Simulation summary

Q: What does PBEsol+DMFT give for TiNbCo4Ag2 (space group P-4m2)?
A: The maximum dynamically screened moment of a d shell in the paramagnetic state is 0.295 μB, the largest equal-time local magnetic moment of any d shell is 1.752 μB and the m*/m_band is 1.583.

Q: What does DFT-PBEsol give for Cu2InAlS2Se2 (space group P1)?
A: The mean atomic volume is 21.0 Å³ per atom.

Task: estimate the DFT-PBEsol result for PdAu (space group R-3m).
Answer: mean density of states in a window of roughly ±0.2 eV centred on EF 0.709 states/eV per atom and mean magnitude of the group velocity on the Fermi surface 4.848 10⁵ m/s

Q: What does r2SCAN+D3(BJ)-ATM give for C10H6As4Te4 (space group Fmmm)?
A: The hole effective mass (harmonic mean over directions) is 0.872 m_0.

Task: estimate the GW (G₀W₀@r2SCAN) result for HfAl2F8 (space group C2/m) (lattice parameters set to HfGa2F8 values).
Answer: calculated minimum direct band gap 6.179 eV

Q: What does PBEsol+SOC give for AgFeS2 (space group P63/mmc) (remark: doubtful)?
A: The mean density of states in a window of roughly ±0.2 eV centred on EF is 0.926 states/eV per atom.

Q: What does DFT (LDA) give for Ti3NbAl2N2 (space group P3m1) (remark: doubtful: it includes the strain energy of another functional's geometry)?
A: The formation energy is -1.30 eV/atom.

Task: estimate the PET-OMat-S (machine-learned potential) result for Hg2Zn2SeTe3 (space group P3m1).
Answer: wavenumber of the lowest-lying optical phonon at the Brillouin zone centre (negative if imaginary) 20.97 1/cm

Task: estimate the DFT-PBEsol result for PbGeSi4N8 (space group Pm).
Answer: mean atomic volume 11.7 Å³ per atom

Task: estimate the r2SCAN-L result for Ni3Fe (space group P63/mmc).
Answer: mean density of states in a window of roughly ±0.2 eV centred on EF 0.781 states/eV per atom, DOS spin polarization near EF -63.10 %, maximum local spin moment 2.939 μB and energy per atom referenced to the Pm-3m structure 14.58 meV atom⁻¹
Measurements on Ni3Fe (Cu3Au type, Pm-3m) find an ordered moment of 2.97 μB (for Fe, ordered, neutron diffraction).

Q: What does DFT (r2SCAN) give for naquite (FeSi)?
A: The wavenumber of the lowest-lying optical phonon at the Brillouin zone centre (negative if imaginary) is 231.9 1/cm.

Q: What does hybrid DFT (HSE06) give for Pt5InGe (space group P4/mmm)?
A: The mean atomic volume is 16.3 Å³ per atom.

Q: What does DFT-PBEsol give for YSc2AlN4 (space group C2/m)?
A: The mean atomic volume is 11.4 Å³ per atom.

Q: What does DFT-PBEsol give for MgCu5S5Se (space group P3m1) (+0.75% biaxial strain in the (0001) plane)?
A: The mean density of states in a window of roughly ±0.4 eV centred on EF is 0.661 states/eV per atom, the strain energy per atom is 0.742 meV atom⁻¹ and the ⟨σ∥⟩ (tension positive) is 0.895 GPa.

Q: What does TM give for YCo (space group Cmcm)?
A: The mean density of states in a window of roughly ±0.2 eV centred on EF is 1.017 states/eV per atom and the mean magnitude of the group velocity on the Fermi surface is 1.677 10⁵ m/s.

Q: What does DFT (LDA) give for Hg2CdTe3 (space group P-3m1)?
A: The mean density of states in a window of roughly ±0.2 eV centred on EF is 0.474 states/eV per atom, the G_VRH is 22.63 GPa, the Hill-averaged Young's modulus is 60.66 GPa, the elastic stiffness constant C11 is 93.01 GPa, the elastic stiffness constant C12 is 45.66 GPa and the elastic stiffness constant C13 is 51.08 GPa.